HSE06 run on SnPb₄S₂Se₃ (space group Imm2, #44) (remark: doubtful: the cell and its end members may not have kept one structure) finished: enthalpy of mixing ΔH_mix from the Immm end members Pb₅S₂Se₃ and Sn₅S₂Se₃ = 4.564 meV atom⁻¹
r2SCAN run on Si₅GeSn₄ (space group I4̄m2, #119), under 4 GPa pressure finished: a = 4.113 Å, c lattice constant = 29.16 Å, density = 4.632 g/cm³, mean distance to the closest neighbouring atom = 2.509 Å
PBEsol run on Pd₅Sn (space group R32, #155) (remark: without LO-TO splitting) finished: ω_max(Γ) = 211 cm-1
rVV10 run on Hf₂TiS₄Se₂ (space group Cm, #8) finished: E_f = -1.47 eV per atom
r2SCAN run on Fe₆Al₃VSi₂ (space group Cmmm, #65) finished: lowest q = 0 optical phonon frequency ν_opt (minus sign if imaginary) = 195.7 cm-1
MACE-MPA-0 (machine-learned potential) run on BaZrCo₂ (space group P4/mmm, #123) finished: lowest q = 0 optical phonon frequency ν_opt (minus sign if imaginary) = 64.81 cm-1
r2SCAN run on LiSbS (space group P21/m) finished: E_f = -0.85 eV per atom
r2SCAN run on RbSnAs (space group P3m1, #156) finished: CBM effective mass = 0.12 m₀
r2SCAN run on Al₂In₂PAs₃ (space group C2/m, #12), biaxial ε_∥ = +3.6%, (001) plane finished: electronic DOS in a window of about ±0.2 eV centered on the Fermi energy = 0.385 states/eV per atom, E_strained − E_unstrained = 22.27 meV atom⁻¹, mean in-plane stress σ_∥ (positive = tensile) = 4.770 GPa
r2SCAN run on Sr2Au (space group Fm-3m) finished: density = 5.566 g/cm³, mean distance to the closest neighbouring atom = 3.304 Å, a = 7.630 Å, Sr-site bond length averaged over the 4 nearest neighbours = 3.304 Å
HSE06 run on BaSrAuSb (space group F4̄3m, #216) finished: atomic volume = 33.2 Å3/atom
r2SCAN run on LiRbHgTe (space group F4̄3m, #216) finished: strong optical absorption onset E_onset at 10 μm⁻¹ = 2.370 eV, power reflection coefficient at 589 nm = 31.12 %, refractive index at a wavelength of 589 nm = 3.519, extinction coefficient κ (λ = 589 nm) = 0.125, refractive index at a wavelength of 193 nm = 1.619, extinction coefficient κ (λ = 193 nm) = 1.424